We ran r2SCAN+rVV10 on r2SCAN geometries on cleavage through a sheet of Ga on Si sites in the (111) plane of Si in Fd-3m (1.95 Ga per nm² or 1 per 4 primitive cells of the plane, neutral cell, cut between atomic planes 2.36 Å apart) (remark: not checked against measurements; may depend on the slab's thickness; less certain, as the guest may lift the face's reconstruction) and found that its change in relaxed work of separation per Ga atom (bulk-to-surface segregation energy, negative if embrittling) is -0.82 eV, its relaxed (W_sep − W_sep,pure)/W_sep,pure is -7.7 % and its relaxed work of separation W_sep (both surfaces combined) is 3.04 J/m2.

When cleavage along a (10-10) plane doped with Ga at Al sites in hexagonal AlN in P63mc (WZ phase, Ga coverage of the plane 1.62 nm⁻² = 1 per 4 primitive surface cells, cell charge q = 0, interlayer distance at the cut 1.79 Å, both surfaces Al–N terminated) is calculated with PBEsol on rescaled r2SCAN geometries (remark: not checked against measurements; may depend on the slab's thickness), the change in relaxed work of separation per Ga atom (bulk-to-surface segregation energy, negative if embrittling) is -0.43 eV, the relaxed (W_sep − W_sep,pure)/W_sep,pure is -2.4 % and the relaxed work of separation W_sep (both surfaces combined) is 4.58 J/m2.

When cleavage along a (111) plane doped with Ga at Al sites in cubic Al in Fm-3m (gallium sheet concentration 3.63/nm², equivalent to 1 in every 4 primitive planar cells, neutral supercell, split at an interlayer distance of 2.30 Å) is calculated with RPBE on rescaled r2SCAN geometries (remark: the same calculation in r2SCAN missed its lab check), the change in relaxed work of separation per Ga atom (bulk-to-surface segregation energy, negative if embrittling) is -0.26 eV and the relaxed (W_sep − W_sep,pure)/W_sep,pure is -9.7 %.